As4 Ge3 (#173) by SevenNet-0 (machine-learned potential) → energy of formation 0.13 eV per atom
Si3GePb2 (F222) by MACE-MPA-0 (machine-learned potential) → energy of formation 0.41 eV per atom
Cd1 Ge1 O5 Sr2 (#25) by MACE-MPA-0 (machine-learned potential) → energy of formation -2.03 eV per atom
Hf2GeO6 (I4/mmm) by PBEsol → energy of formation -2.73 eV per atom